compound & symmetry & case & functional & net moment [μB per atom] \\
\hline
(11-20) RbErO2 surface & R-3m & 3.4 Å film & HISS & 0.75 \\